{"compound": "Mg2Ni5CuB2", "space_group": "P4/mbm", "method": "r2SCAN", "elastic constant (C11) [GPa]": 207, "elastic constant (C12) [GPa]": 141, "elastic constant (C13) [GPa]": 139, "elastic constant (C33) [GPa]": 262, "elastic constant (C44) [GPa]": 119, "elastic constant (C66) [GPa]": 72.9}
{"compound": "ZrAsSe", "space_group": "P4/nmm, #129", "method": "r2SCAN", "plasma frequency [eV]": 4.83, "rms Fermi velocity [×10⁵ m/s]": 7.22, "resistivity times mean free path [×10⁻¹⁶ Ω m²]": 17.3, "lowest plasma frequency [eV]": 1.28, "highest plasma frequency [eV]": 5.84, "resistivity times mean free path along best axis [×10⁻¹⁶ Ω m²]": 12.2}